First-principles data

formula, space group, case, method, result
Sr2Ni2Sn2N, C2/m, -, r2SCAN, E_form -0.57 eV per atom
AlB2-type MoB₂, -, "K_{Mo} defect, 1 out of 8", HSE03, "near-Fermi-level density of states (DOS, window half-width ≈ 0.4 eV) 0.355 states/eV per atom"